In experiments on unstrained Al4SiO8 (mullite, Pbam), the band gap is 7.7 eV (single crystal, 2:1-mullite).
Task: estimate the DFT-PBEsol result for Al<sub>4</sub>SiO<sub>8</sub> (C2/m) (-1.2% biaxial strain in the (001) plane).
Answer: computed smallest direct gap 4.799 eV